formula & space group & case & experimental value & functional & remark & result \\
\hline
Mg$_{2}$VI$_{6}$ & P-31m, no. 162 & v$_{\mathrm{I}}$[0] center, 27-atom cell, from the pure elements & - & rVV10 & - & ΔE$_{f}$ 3.6 eV \\
BaGaGeH & P3m1, no. 156 & (11-20)-oriented surface, 6.5 Å film & - & hybrid DFT (HSE06) & - & film thickness measured between the outermost atomic centers 6.496 angstrom; shortest interatomic contact 1.634 angstrom \\
PdAu2 & R-3m & (11-20) surface, 4.3 Å film & - & hybrid DFT (HSE06) & doubtful & density of electronic states g(E) within roughly 0.2 eV on either side of the Fermi level 0.424 states/eV per atom \\
La$_{2}$AgZn$_{3}$Ga$_{4}$ & P-4m2, no. 115 & V$_{\mathrm{Zn}}$[0] center (5-fold site), 30-atom cell, from the pure elements & - & r2SCAN+SOC & doubtful: it includes the strain energy of another functional's geometry & ΔE$_{f}$ 1.4 eV \\
Fe$_{4}$CoPdNi$_{2}$ & I4mm, no. 107 & - & - & DFT (PBEsol) & - & elastic modulus C$_{13}$ 176.4 GPa; elastic modulus C$_{33}$ 300.8 GPa; elastic modulus C$_{44}$ 131.7 GPa; maximum atom-resolved spin moment 2.678 μ_B; ν (Hill average) 0.313; longitudinal wave velocity of the polycrystalline aggregate 5.989 km/s \\
BaH$_{2}$O$_{7}$Br$_{2}$ & C2/c, no. 15 & S$_{\mathrm{Br}}$ center, 1 in 4 & - & DFT (PBEsol) & - & total spin magnetic moment of the cell 1 μ_B; maximum atom-resolved spin moment 0.151 μ_B \\
Ca$_{3}$InGa & Cmcm, no. 63 & (0 0 1)-oriented surface, 10.5 Å film & - & r2SCAN+D4 & - & E$_{vac}$ − E$_{F}$ 3.1 eV \\
Ti$_{3}$TaGe$_{2}$Si$_{6}$ & C222, no. 21 & Si$_{\mathrm{Ge}}$[0] center, 24-atom cell & - & SCAN+rVV10 & - & density of electronic states g(E) within roughly 0.4 eV on either side of the Fermi level 0.273 states/eV per atom \\
Au4Ag & I4/mmm & In substituting for Ag, 1 in 5 & - & hybrid DFT (HSE06) & - & density of electronic states g(E) within roughly 0.4 eV on either side of the Fermi level 0.224 states/eV per atom \\
GaAl$_{2}$P$_{2}$Sb & Cm, no. 8 & (0 1 0)-oriented surface, 8.0 Å film & - & optB86b-vdW & - & EA 4.3 eV \\
ZnIn$_{2}$GeO$_{6}$ & R3, no. 146 & He$_{\mathrm{i}}$[0] center, 40-atom cell & - & hybrid DFT (HSE06) & - & calculated max. energy gap near E$_{F}$ 3.354 eV; calculated E$_{gap}$ (HOMO-LUMO) 3.354 eV \\
Sc$_{2}$CoSiGe & C2/m, no. 12 & (0 1 0)-oriented surface, 5.9 Å film & - & DFT (LDA) & doubtful: it includes the strain energy of another functional's geometry & surface energy γ 2.2 J m-2 \\
CeRhIn$_{5}$ & P4/mmm, no. 123 & Ru$_{\mathrm{Rh}}$ center, 1 in 4 & - & DFT (PBEsol) & - & substitutional energy 1.0 eV \\
Y$_{2}$Ni$_{3}$ & Cmce, no. 64 & - & - & DFT (PBEsol) & - & lowest zone-center optical phonon frequency (negative if imaginary) 70.61 cm^-1 \\
Hf$_{2}$ZrNbN$_{4}$ & I-4m2, no. 119 & N$_{\mathrm{i}}$[0] center, 32-atom cell & - & DFT (r2SCAN) & - & largest displacement magnitude among host-lattice atoms 0.736 angstrom \\
ordered Ga$_{0.75}$Al$_{0.25}$As & Amm2, no. 38 & - & Ga0.75Al0.25As (alloy, F-43m): band gap = 1.81 eV (film, 300 K, direct, reflectivity) & hybrid DFT (HSE06) & - & calculated bandgap energy 1.4 eV \\